| crystal | space group | system | functional | remark | result |
|---|---|---|---|---|---|
| GeSiO4 | Fmmm | at 12 GPa | GGA-PBE | doubtful | hole effective mass (harmonic mean over directions) 1.804 m_e |
| cubic K2ScCuI6 | Fm-3m, #225 | - | GGA-PBEsol | - | hole effective mass (harmonic mean over directions) 0.552 m_e |
| Ga3AlN4 | Pm | - | PBE+D3 | - | hole effective mass (harmonic mean over directions) 0.478 m_e |
| BiNbO4 | Pnna | +3% shear strain between [100] and [010] | GGA-PBEsol | - | hole effective mass (harmonic mean over directions) 2.393 m_e; strain energy per atom 1.044 meV/atom; tangential stress 0.804 GPa |
| Ca2OF2 | Cmmm | at 1.5 GPa | GLLB-SC | doubtful | hole effective mass (harmonic mean over directions) 3.633 m_e |
| YGa2AlN4 | Cm | - | DFT-LDA | doubtful | hole effective mass (harmonic mean over directions) 2.035 m_e |
| rhombohedral Pb6CdSe7 | R-3m, #166 | - | BLYP | - | hole effective mass (harmonic mean over directions) 0.163 m_e |
| Ga2Al2SbAs3 | P-4m2 | - | SCAN | - | hole effective mass (harmonic mean over directions) 0.160 m_e |
| orthorhombic CsScI4 | Cmmm, #65 | - | r²SCAN | doubtful | hole effective mass (harmonic mean over directions) 0.920 m_e |
| trigonal InBAl2N4 | P3m1, #156 | - | GGA-PBE | - | hole effective mass (harmonic mean over directions) 0.674 m_e |
| low cristobalite (SiO2) | - | under 1.5 GPa | PBE+D3(BJ)-ATM | - | hole effective mass (harmonic mean over directions) 2.090 m_e |
| tetragonal ordered Hf0.5Ti0.5O2 | P-421m, #113 | +1% uniaxial strain parallel to [100] | PW91 | - | hole effective mass (harmonic mean over directions) 2.841 m_e |